Compound & Symmetry & Case & Method & Remark & Result \\
\hline
Co & P6$_{3}$/mmc, No. 194 & random distribution of P on the Co sublattice, 6.2 defects per 100 lattice sites, initialized ferromagnetically & LDA on PBEsol geometries & - & average local moment magnitude 1.29 Bohr magnetons; largest local magnetic moment magnitude 1.53 Bohr magnetons \\
clean TiN(100) & - & reaction Hf(OiPr)4 → C12H27HfO4* + H* (by C-H scission, with the H going to the surface's N; Hf(OiPr)4 = tetraisopropoxohafnium), 1.78 nm² surface unit cell & rev-vdW-DF2//r2SCAN+rVV10 & not checked against measurements & reaction energy from the separated reactants to the adsorbed products -2.25 eV \\
the reaction Ir(CH2CHCH2)(CO)* → Ir(CO)* + CH2CHCH2* on Si-terminated IrSi(011) (axes b < a < c) & - & - & rev-vdW-DF2 & this method puts whole depositions too far uphill & reaction energy with each species adsorbed separately -0.06 eV \\
interstitial H in a-InGaZnO$_{4}$ cooled at a rate of 3 K ps⁻¹ & - & charge +1 (hydroxyl), O–In bond lengths 2.19, 2.21 and 2.26 Å, H to next O 1.49 Å & r²SCAN & a learned potential made the glass; this method's wavenumbers just missed their lab check & harmonic O-H stretching frequency 2609 cm-1; d(O–H) 1.021 Å; Bader charge of the hydrogen atom 0.63 e \\
bare (0001) face of alpha-phase Al$_{2}$O$_{3}$ & - & etch step CCl4(g) → CCl3 (near the surface, with no covalent bond to it) + Cl (on 1 Al), where the CCl3 is held as a cation (CCl4 breaking its C-Cl bond), surface unit cell of 1.37 nm² & HSE06-D3(BJ)//r2SCAN+rVV10 & not checked against measurements & ΔE‡ relative to the adsorbed state 0.46 eV; TS energy relative to separated reactants -0.38 eV; overall barrier height, max(E$_{j}$ − E$_{i}$) for state j after state i 0.46 eV \\
Si(100)-(2×1) surface with every surface dimer terminated by one Cl per atom & - & etch step (*Ge)SiCl3 + *Ge-Cl → *Ge-*Ge + SiCl4(g) (SiCl4 leaving, with a neighbour's Cl; once the site has reacted with 2 Cl2; Ge in place of three of the site's Si neighbours), surface unit cell of 1.18 nm² & RPBE//r2SCAN+rVV10 & r2SCAN+rVV10 missed its lab check on barriers; includes the strain of a crowded layer; other bonds change too & E$_{TS}$ − E$_{products}$(ads) 2.84 eV \\
cleavage of the Zr(OH)–F bond in gas-phase ZrF(OH) & - & - & r2SCAN-D4//ωB97X-D3(BJ) & not checked against measurements; a ground state's spin is unsure & bond dissociation energy D_0 6.87 eV \\
loss of a single Cl ligand (Al(acac)Cl$_{2}$* → Al(acac)Cl* + Cl*) on IrAl(110) with mixed Al/Ir termination & - & acac: acetylacetonate & RPBE//rev-vdW-DF2 & this method puts whole depositions too far uphill & reaction energy with each species adsorbed separately -0.33 eV \\